Simulation summary

| crystal | symmetry | theory | result |
|---|---|---|---|
| CuOSeV | Pmm2, #25 | GGA-PBEsol | density of states within about 0.2 eV of the Fermi level 0.577 states/eV per atom; mean Fermi velocity 2.887 10⁵ m/s; spin polarisation near the Fermi level 61.54 %; largest spin moment on one atom 1.656 μB |
| HfNbSe4 | C2/m, #12 | PBE+D3(BJ) | density of states within about 0.2 eV of the Fermi level 0.418 states/eV per atom |